Simulation summary

HSE06-D3(BJ)//r2SCAN+rVV10 run on Si(110), with one H on each top Si atom, etch step (*Si)(*SiH)SiBr2 + Br2(g) → (*SiH)SiBr3 + *SiBr (Br2 breaking the Si-Si back bond; once the site has reacted with 1 HBr), 1.25 nm² cell (remark: its k-points omit Γ, so the gap may be too wide) finished: theoretical gap between the highest occupied and lowest unoccupied levels of the thin slab before reaction, including surface states = 2.43 eV, vacuum-aligned HOMO level of the starting slab = -5.82 eV, LUMO level of the slab before the etch step (E_vac = 0) = -3.39 eV, theoretical Eg of the thin slab with adsorbed products, surface states included = 2.52 eV
r2SCAN ΔSCF on r2SCAN+rVV10 geometries run on bare wurtzite ZnO(10-10), Cl atom (bonded to Mo) of intact adsorbed MoO2Cl2, coverage 0.75 per nm² (remark: not checked against measurements; partly dissociated, with a bond stretched by over 18%; at best metastable, as a reacted form is lower) finished: initial-state contribution to the chlorine 2p3/2 chemical shift from chlorine bonded to molybdenum in MoO2Cl2 vapour = -0.92 eV
HSE run on S vacancy filled by CH3 in a freestanding 2H-MoS2 monolayer (remark: the same atoms are lower as another defect; a charge is only barely stable; such values missed their lab check) finished: (1-/0) thermodynamic transition level above the valence band edge = 2.09 eV, (1-/0) thermodynamic transition level below the conduction band edge = 0.13 eV, Fermi-level position of the 0/-1 charge-state transition, with the vacuum level as zero = -4.29 eV
DD-PBE0 on HSE06 geometries run on alpha-Al2O3 [R-3c], C on O's site next to Y on Al's site, charge 0, spin 1, about C1 symmetry, nucleus: O with 4 Al at 1.85 to 1.97 Å, 2.65 Å from the atom with the most spin finished: ¹⁷O isotropic hyperfine coupling constant = -15.7 MHz, anisotropic part b of the ¹⁷O hyperfine interaction (A∥ = a_iso + 2b) = -3.68 MHz, nuclear quadrupole coupling constant of ¹⁷O = 2.18 MHz, Voronoi atomic spin population ρ = 0.045 electrons
rev-vdW-DF2 run on bare tetragonal SrTiO3(001), SrO-ended, ordered monolayer of the amine C12H27N (R-NH2 → RNH2*, R = dodecyl), 3.3 molecules per square nanometre, with 1 in the computational cell (remark: this kind of calculation missed its lab check; such changes were mostly too negative) finished: change in work function after coating, taken as the vacuum-level step with band bending neglected = 0.19 eV
r²SCAN run on monoclinic hafnia, Y–Sc complex (Y_Hf–Sc_Hf), net charge 0 e (remark: such values missed their lab check) finished: O 1s initial-state CLS (binding-energy scale, perfect-crystal reference) of one atom at a distance of 1.4 Å from the defect centre = -0.36 eV, O 1s initial-state CLS (binding-energy scale, perfect-crystal reference) of one atom at a distance of 1.5 Å from the defect centre = -0.01 eV, O 1s initial-state CLS (binding-energy scale, perfect-crystal reference) of one atom at a distance of 2.3 Å from the defect centre = 2.42 eV, O 1s initial-state CLS (binding-energy scale, perfect-crystal reference) of one atom at a distance of 2.8 Å from the defect centre = 2.65 eV, O 1s initial-state CLS (binding-energy scale, perfect-crystal reference) of one atom at a distance of 2.9 Å from the defect centre = -0.17 eV, initial-state O 1s ΔBE referenced to the defect-free host (1 atom, distance to defect center 3.0 Å, algebraic minimum over 2 nonequivalent sites at that distance) = -0.36 eV
rev-vdW-DF2 run on adsorbate-free Au(111) surface, ordered monolayer of the alkyne C8H6 (R-C≡CH → RCC* + ½ H2, R = phenyl), 3.92 molecules per square nanometre, with 2 in the computational cell (remark: not checked against measurements; without the herringbone reconstruction) finished: energy change per molecule on reaction of the gas with the uncoated surface (negative if energy is released) = -0.20 eV, SAM formation energy per area vs the unfunctionalized surface and gas-phase precursor (favorable when negative) = -0.8 eV/nm², bare-surface work function Φ0 = 5.49 eV
harmonic transition-state theory on rev-vdW-DF2 run on elementary step Ru(CO)2* + * → Ru(CO)* + CO* on Ru(0001) (remark: this method missed its lab check on barriers; a ligand is bound by another atom than usual) finished: log₁₀ of the forward rate constant kf (s⁻¹) at 200 °C = 9.1, log₁₀ of the forward rate constant kf (s⁻¹) at 300 °C = 9.9, log₁₀ of the forward rate constant kf (s⁻¹) at 400 °C = 10.5
HSE run on amorphous HfO2/amorphous InGa3Zn2O8 heterostructure, O atom (bonded to 1 Ga at 1.86 Å, 1 Hf at 2.08 Å and 1 In at 2.12 Å; 2.1 Å from the defect's centre; 1.8 Å into the amorphous InGa3Zn2O8 from the interface) at a Ga vacancy with added 3 H (charge +3; spin moment 1 μB; 2.4 Å into the amorphous InGa3Zn2O8 from the interface) in a stack (remark: one small model of the interface; includes a wider rearrangement of the stack; an unsure alignment; atoms move off their sites) finished: oxygen partial atomic charge (IAO scheme, ground state) = -0.77 e
harmonic transition-state theory on RPBE//rev-vdW-DF2 run on bond scission in Ta(HCl)NCl3* to give TaNCl3* and HCl* on the N-terminated ε-TaN(10-11) slab (remark: a reactant or product has no intact minimum) finished: log₁₀ of the forward rate constant kf (s⁻¹) at 200 °C = 13.0, log₁₀ of the forward rate constant kf (s⁻¹) at 300 °C = 13.1, log₁₀ of the forward rate constant kf (s⁻¹) at 400 °C = 13.1
LC-ωPBE-D3(BJ)/SMD//B3LYP-D4 run on aqueous reaction of OH⁻ and N(CH3)4⁺ with Si(OH)3-NHSi(OH)3 (a model cluster for Si3N4) that breaks the Si–N bond, microsolvated by 3 additional H2O, c(preassociated etchant) = 1 mol/L, associative path (remark: this method missed its lab check; the change with temperature is unreliable; ωB97M-V's Si-N barriers are far below those from measured etch rates) finished: log10 of the pseudo-first-order Eyring rate constant per bond in s⁻¹ at 80 °C and 1 mol/L preassociated etchant = 4.6
optB88-vdW//rev-vdW-DF2 run on SiH(CH3)3(ads) → Si(CH3)3(ads) + H(ads) on Mo(110) at a CH3 precoverage of 7.1 nm⁻², in-plane cell area 1.12 nm² (remark: the same calculation in rev-vdW-DF2 missed its lab check on clean surfaces' barriers; the clean surface's value is doubtful) finished: change in apparent activation energy relative to the clean surface, both measured from the gas phase = 0.43 eV
HSE run on an O vacancy with added S near the interface of amorphous HfO2 on amorphous InGaZnO4, 5.7 Å into the amorphous HfO2 from interface 1 (remark: one site in one model; a lower structure may be missing; the passivant doesn't stay bonded at the defect; includes a wider rearrangement of the stack; an unsure charge correction; not checked against measurements) finished: energy released on binding a free S atom, with the Fermi level at the valence-band maximum of amorphous InGaZnO4 = 14.39 eV, binding energy Eb referenced to an isolated S atom, positive for a bound state, for the Fermi level at the middle of the amorphous InGaZnO4 band gap = 9.14 eV, S binding energy with EF at the conduction band edge of a-InGaZnO4 (free-atom reference, positive = bound) = 3.89 eV
G0W0@ωB97X-D3(BJ)//ωB97X-D3(BJ) run on gaseous CrO2(OH)(OiPr), name: hydroxo(isopropoxo)dioxochromium (remark: not checked against measurements) finished: binding energy of the occupied level numbered 1 from the HOMO, degenerate sets counted once = 11.0 eV, binding energy of the occupied level numbered 2 from the HOMO, degenerate sets counted once = 11.5 eV, binding energy of the occupied level numbered 3 from the HOMO, degenerate sets counted once = 11.7 eV, binding energy of the occupied level numbered 4 from the HOMO, degenerate sets counted once = 12.2 eV, binding energy of the occupied level numbered 5 from the HOMO, degenerate sets counted once = 12.7 eV, binding energy of the occupied level numbered 6 from the HOMO, degenerate sets counted once = 13.2 eV
ωB97M-V/SMD//B3LYP-D4 run on second transition state in the aqueous cleavage of the Si-C bond of SiF3-C≡CH (a cluster model of a low-k film, as made or after a plasma) by OH⁻, 3 further explicit waters, etchant at 1 mol/L, associative path; at this point: Si-C breaks finished: Wiberg index of the scissile Si–C bond to the leaving group = 0.12, net atomic charge of the silicon centre from intrinsic atomic orbitals = 2.07 e, IAO charge on the leaving C = -0.54 e
harmonic transition-state theory on rev-vdW-DF2 run on Al–F bond cleavage in surface-bound Al(N(CH3)2)3F, giving adsorbed Al(N(CH3)2)3 and adsorbed F, on Al-terminated D023 ZrAl3(110) (remark: this method missed its lab check on barriers) finished: log₁₀ of the forward rate constant kf (s⁻¹) at 200 °C = 8.7, log₁₀ of the forward rate constant kf (s⁻¹) at 300 °C = 9.6, log₁₀ of the forward rate constant kf (s⁻¹) at 400 °C = 10.2, log10 of the backward rate constant in site⁻¹ s⁻¹ at 300 °C and unit coverages = 6.3
PBEsol on HSE06 geometries run on monoclinic zirconium dioxide [P2_1/c, no. 14], Ru incorporated on the Zr sublattice, charge -3, spin 1/2, about C1 symmetry, nucleus: Zr with 7 O at 2.12 to 2.30 Å and 1 Ru at 2.68 Å, 2.68 Å from the atom with the most spin (remark: hardly checked against measurements for such a metal; this charge is never the stable one; the isotropic part is numerically unsure by about 3 MHz; the isotropic part lacks core polarization) finished: isotropic component of the ⁹¹Zr hyperfine tensor = 1.83 MHz
r2SCAN+rVV10 run on H-saturated Ge(100)-(2×1) dimer surface, one H per dimer atom, reaction Ge-H* + SiH2(NEt2)2 → Ge-NEt2* + SiH3(NEt2) (ligand's swap with surface hydrogen), A = 1.28 nm² per surface cell (remark: not checked against measurements; a lower path may exist) finished: activation energy from the adsorbed state = 1.42 eV, ΔETS with reactants at infinite separation as reference = 0.80 eV, reverse activation energy from the adsorbed products = 0.75 eV, maximum uphill energy along the full pathway through desorption, from any state to any later one = 1.42 eV
r²SCAN run on titanium diboride [P6/mmm, no. 191], Pt diffusion via vacancies, Ti sublattice, paired with V_Ti, rich limits at the elemental references or the onset of spontaneous vacancy formation, other compounds not considered (remark: this method missed its lab check; may not be converged with the cell's size; diffusion in real samples may be far faster) finished: diffusion activation energy at the equilibrium vacancy concentration under Ti-rich conditions = 9.78 eV, diffusion activation energy at the equilibrium vacancy concentration under B-rich conditions = 6.41 eV
r²SCAN run on a-GaZnO (Ga:Zn = 2:1), O atom (bonded to 3 Ga; 2.54 Å from the defect) at an O vacancy holding two H (charge 0; as two H on metals; the missing O was bonded to 2 Ga and 2 Zn; nearest metals Zn at 1.7 Å, Ga at 2.0 Å, Ga at 2.2 Å, Zn at 2.4 Å and Zn at 3.5 Å) (remark: not checked against measurements; a learned potential made the glass; with the core hole its sign may differ) finished: initial-state contribution to the O 1s binding energy shift from the average over O atoms in the defect-free film = 0.46 eV, initial-state ΔBE(O 1s) vs. the same atom without the defect = 0.00 eV
transition-state theory on ωB97M-V//r2SCAN+rVV10 run on GaAs(100) (2×2) with As-dimer termination, one H on each dimer, etch step *Ga + *AsH + HF(g) + HF(g) → *Ga-F + *AsH-H + HF(g) (HF splitting its H-F bond over Ga and AsH, with a second HF as the proton's relay), surface area of 1.28 nm² per cell (remark: not checked against measurements) finished: log10(k/s⁻¹) from the adsorbed state at 25 °C = -5.4, log10(k/s⁻¹) from the adsorbed state at 250 °C = 2.1, log10(k/s⁻¹) from the adsorbed state at 600 °C = 6.1
r2SCAN ΔSCF on r2SCAN+rVV10 geometries run on α-cristobalite SiO2(101) surface with 4.9 single silanol groups per nm², C atom (in a molecule with no bond to the surface; bonded to H, 2 C and Hf; one of 10 alike) of intact adsorbed HfCp2Cl2, 0.61 nm⁻² coverage (remark: not checked against measurements) finished: core-level C 1s binding-energy shift (relative to C bonded to H, 2 C and Hf in gaseous HfCp2Cl2) = -0.03 eV, initial-state part of the C 1s shift (relative to C bonded to H, 2 C and Hf in gaseous HfCp2Cl2) = 0.48 eV, final-state (screening) part of the C 1s shift (relative to C bonded to H, 2 C and Hf in gaseous HfCp2Cl2) = -0.51 eV
r2SCAN+rVV10 on r2SCAN geometries run on an extra Ni atom in amorphous TiSi2O6, charge +2, mean over cells (remark: not checked against measurements; a learned potential made the glass) finished: diffusion barrier for 10 Å of travel starting at the global-minimum site = 1.58 eV
r2SCAN+rVV10 run on perovskite SrZrO3 with 1 In for Zr and 1 Nb for Zr in 8 formula units, lowest arrangement found, stress-free, space group P-1, pseudocubic axes a ≤ b ≤ c (remark: not checked against measurements) finished: unit cell parameter a = 4.082 Å, lattice constant b = 4.090 Å, cell length c = 4.099 Å, cell volume divided by the number of formula units = 68.42 Å3, mean metal–anion–metal bridging angle between octahedra = 156.0 degrees, largest departure of a unit-cell angle from 90° = 0.4 degrees